Calculated properties

Within GGA-PBEsol, interstitial nickel in bixbyite indium oxide (in the q = +4 charge state) is found to have a smallest eigenvalue of the on-site force-constant matrix of Ni of 28.4 eV/Å², an intermediate principal on-site spring constant k$_{mid}$ of nickel of 31.4 eV/Å² and a largest eigenvalue of the on-site force-constant matrix of Ni of 31.4 eV/Å².